Computed values

1. bare NiSi(010), in the setting Pnma, whose b is the shortest axis, surface Si atom (bonded to 6 Ni, and to Ti of the adsorbate; 1.4 Å below the adsorbate-free surface's top heavy atom) beside reacted TiCl4 (split into Cl3Ti (on Ni and Si) and Cl (on Si)), coverage 0.89 per nm²: r2SCAN+rVV10 (remark: the thin slab distorts; the surface is metastable, as it has a lower form; other products may be lower) min. Si-Ni bond distance 2.27 Å, longest Si-Ni bond distance 2.53 Å, distance from surface Si to the bonded Ti atom of the adsorbate 2.52 Å